Simulation summary

| Crystal | Space group | System | Theory | Remark | Isotropic ⁶⁹Ga hyperfine coupling a [MHz] | Axial ⁶⁹Ga hyperfine coupling b (A∥ = a + 2b) [MHz] |
|---|---|---|---|---|---|---|
| InGaZnO4 | P2/m, No. 10 | Pt replacing Ga (Pt_{Ga}), Ga and Zn ordered in rows, charge 0, spin 1/2, about Cs symmetry, nucleus: Ga with 5 O at 1.91 to 2.02 Å, 3.14 Å from the atom with the most spin | HSE06 | the isotropic part lacks core polarization | -27.2 | 0.32 |
| wurtzite GaN | - | W in an interstitial position (W_{i}), charge +3, spin 1/2, about Cs symmetry, nucleus: Ga with 4 N at 1.86 to 2.12 Å and 1 Ga at 2.48 Å, 3.29 Å from the atom with the most spin, mean of 2 alike | PBEsol on HSE06 geometries | the isotropic part lacks core polarization | 99.1 | 3.91 |
| monoclinic Ga2O3 | - | C–H complex (C_{O}–H_{i}), charge 0, spin 1/2, on the O site with 3 Ga at a mean 1.91 Å, about Cs symmetry, nucleus: Ga with 5 O at 1.94 to 2.08 Å and 1 C at 2.09 Å, 2.09 Å from the atom with the most spin, mean of 2 alike | HSE06 | this charge is never the stable one; the isotropic part lacks core polarization | 191 | 25.9 |
| zincblende GaAs | F-43m, No. 216 | H in an interstitial position (H_{i}), charge 0, spin 1/2, about C3v symmetry, nucleus: Ga with 1 H at 1.68 Å and 3 As at 2.43 Å, 3.39 Å from the atom with the most spin | HSE06 | this charge is never the stable one; the isotropic part lacks core polarization | 1016 | 63.0 |